First-principles data

1. monoclinic ReMo2S3Se2Te (Cm): optB88-vdW (remark: doubtful: it includes the strain energy of another functional's geometry) energy of mixing from Mo3S3Se2Te and Re3S3Se2Te in the Cm structure 25.55 meV/atom